SrTa3Ir2PtCuSn4 (R3m) was studied in r2SCAN, where its average volume per atom equals 21.4 Å³ per atom.
Within HSE06, MnAl4As4Se (R3m) is found to have a maximum atomic magnetic moment μ_max of 4.38 Bohr magnetons, a μ0M of 0.00 T and an energy gain of the FM state over the most stable alternative spin configuration of -50 meV per magnetic atom.
a (110)-oriented Li2Cd3GeTe3Se2S surface (P1) was studied in r2SCAN+rVV10, where its surface energy σ equals 0.40 J/m2.
Within r2SCAN, hcp Ag is found to have a ρ of 10.33 g/cm^3, a signed distance to the hull of all other phases (positive above) of 6 meV atom⁻¹, a cohesive energy of 2.86 eV atom⁻¹ and a density of states at the Fermi level of 0.27 per eV per atom. Experiment gives Ag (cubic close-packed, Fm-3m) a density of 10.5 g/cm³. Experiment gives Ag (fcc, Fm-3m) a cohesive energy of 2.97 eV per atom.
CaNi3CoO8 (R-3m) was studied in r2SCAN+U, where its ρ equals 4.49 g/cm^3, its signed distance to the hull of all other phases (positive above) equals 52 meV atom⁻¹ and its density of states at the Fermi level equals 0.33 per eV per atom.
CaPt3O6 (Cmmm) (temperature: 300) was studied in r2SCAN, where its c-axis lattice thermal conductivity at room temperature from the Boltzmann transport equation with r2SCAN equals 50.41 W/(m K).
Within anisotropic Eliashberg theory in r2SCAN, Nb4CN2 (Cmmm) (spin-orbit: if heavy) is found to have a Tc (anisotropic Eliashberg, r2SCAN, any SOC correction included) of 11.3 K.
Within r2SCAN+rVV10, a (10-14)-oriented BiInTe2 surface (R-3m) is found to have a surface energy σ of 0.36 J/m2.
Within r2SCAN+U, Cu3Co2ScO6 (P63/mcm) is found to have a ρ of 5.81 g/cm^3 and a signed distance to the hull of all other phases (positive above) of 41 meV atom⁻¹.
Within r2SCAN+U, Na2VHO2 (C2/m) is found to have a ρ of 3.28 g/cm^3.
Within PBEsol, with HSE06's band energies, Cd2AsI (I-42d) (carriers: holes) (remark: not converged) is found to have a mobility of holes in the c direction for tetragonal, trigonal or hexagonal symmetry of 28 cm²/(V s).
Tl2CdZrSe4 (I-42m) was studied in r2SCAN+rVV10, where its bulk modulus equals 31 GPa.
Within LDA, a (211)-oriented LiCd3 surface (Pm-3m) is found to have a surface energy σ of 0.79 J/m2.
W5Cu2Al13 (I4/m) was studied in r2SCAN, where its E_f equals -0.21 eV atom⁻¹.
parawollastonite (CaSiO3) (P21/c) was studied in r2SCAN, where its r2SCAN high-frequency relative permittivity equals 2.71.
Within r2SCAN, BaMg2WN4 (P3121) is found to have a calculated bandgap of 2.80 eV.